Calculated properties

the reaction MoO2I2* → MoO2I* + I* on Mo(321) precovered with 5.4 I per nm², 1.11 nm² cell
functional: optB88-vdW//rev-vdW-DF2
remark: the same calculation in rev-vdW-DF2 missed its lab check on clean surfaces' barriers; the layer rearranges into a higher form than its reference, and a lower one may exist; the saddle has no imaginary mode on a rigid slab
forward activation barrier from the adsorbed reactant: 1.41 eV

HCOOH* → COOH* + H* on Rh(211) precovered with 9.4 CO/nm², 1.07 nm² cell
functional: rev-vdW-DF2
remark: this method missed its lab check on clean surfaces' barriers; the barrier may be too high, as the path starts above the reactants' lowest state
forward activation barrier from the adsorbed reactant: 0.98 eV
change in transition-state energy from the clean surface, with both energies relative to the gas: 1.06 eV

step CH$_{3}$CH$_{2}$OH* → CH$_{3}$CH$_{2}$O* + H* on p-cymene-precovered Ru(0001) (0.6 p-cymene/nm²), 1.59 nm² cell, cymene: p-cymene
functional: rev-vdW-DF2
remark: this method missed its lab check on clean surfaces' barriers
forward activation barrier from the adsorbed reactant: 0.51 eV
reverse barrier height, E$_{b}$,rev, from products at infinite separation on the surface: 1.20 eV

the reaction Ir(MeCp)(cod)* → Ir(MeCp)* + cod* on Ir(111) precovered with 5.6 NH per nm², 1.61 nm² cell, cod: 1,5-cyclooctadiene
functional: r²SCAN+rVV10//rev-vdW-DF2
remark: the same calculation in rev-vdW-DF2 missed its lab check on clean surfaces' barriers; the layer has a lower arrangement that the search missed; the search may have missed a lower arrangement of the layer; the path may rise further; only an estimate, as no saddle converged
forward activation barrier from the adsorbed reactant: 2.33 eV
transition-state level on the energy profile, with the gas-phase reactant as zero: 0.99 eV

cleavage of CHC* into C2* and H* on the Al/Cu-terminated (101) surface of θ-phase CuAl$_{2}$
functional: r²SCAN+rVV10//rev-vdW-DF2
remark: the same calculation in rev-vdW-DF2 missed its lab check; the surface itself rearranges
forward activation barrier from the adsorbed reactant: 1.54 eV

reaction Ru(Me-amd)2(CO)2* → Ru(CH3NC(CH3)NCH2)(Me-amd)(CO)2* + H* on Al-terminated RuAl(100) precovered with 1.9 CH3CH(CH2)CH3 per nm², 1.61 nm² cell, Me-amd: N,N'-dimethylacetamidinate
functional: optB88-vdW//rev-vdW-DF2
remark: the same calculation in rev-vdW-DF2 missed its lab check on clean surfaces' barriers
forward activation barrier from the adsorbed reactant: 1.25 eV

dissociation of adsorbed SiHCl$_{3}$ into adsorbed SiHCl$_{2}$ and Cl on I-covered, Si-terminated tetragonal MoSi$_{2}$(112) (5.6 I nm⁻²), 1.24 nm² cell
functional: rev-vdW-DF2
remark: this method missed its lab check on clean surfaces' barriers; the surface itself rearranges; the barrier may be too high, as the path starts above the reactants' lowest state; the layer rearranges into a higher form than its reference, and a lower one may exist; the search may have missed a lower arrangement of the layer
forward activation barrier from the adsorbed reactant: 1.75 eV

the reaction Al(N(CH3)2)* → Al* + N(CH3)2* on Al-terminated NiAl(100)
functional: optB88-vdW//rev-vdW-DF2
remark: the same calculation in rev-vdW-DF2 missed its lab check
forward activation barrier from the adsorbed reactant: 0.78 eV

the reaction SiH2I2* → SiH2I* + I* on Si-terminated CoSi2(111) precovered with 2.7 Me-amd per nm², 1.49 nm² cell, Me-amd: N,N'-dimethylacetamidinate
functional: RPBE//rev-vdW-DF2
remark: the layer has a lower arrangement that the search missed; the barrier may be too low, as DFT didn't follow the whole path; the reactant is unbound in this method, so this means little
forward activation barrier from the adsorbed reactant: 0.97 eV

the reaction Ti(CH3)2(Cp)* → Ti(CH3)2* + (Cp)* on Si/Ti-terminated C54-TiSi2(131) (axes a < b < c)
functional: optB88-vdW//rev-vdW-DF2
remark: the same calculation in rev-vdW-DF2 missed its lab check; a much lower path may exist; DFT didn't follow the whole path
forward activation barrier from the adsorbed reactant: 1.47 eV